{"compound": "interstitial Be in amorphous Al2O3", "system": "charge 0, mean over cells' lowest sites", "method": "r²SCAN", "remark": "a learned potential made the glass", "QTAIM charge of Be [e]": 1.69, "spin moment of the whole cell (N↑ − N↓) [μB]": 0}
{"compound": "Ru", "space_group": "P63/mmc", "system": "Be on Ru's site at the I2 stacking fault on (0001)", "method": "r²SCAN", "QTAIM charge of Be in the site adjacent to the fault plane [e]": 1.30, "dNN(Be), site closest to fault plane [Å]": 2.656, "QTAIM charge of Be at a site remote from the fault [e]": 1.42, "distance between Be and its closest neighboring atom, far from the fault [Å]": 2.622, "relaxation volume Ω_rel in the bulk-like region distant from the fault [Å³]": -2.9}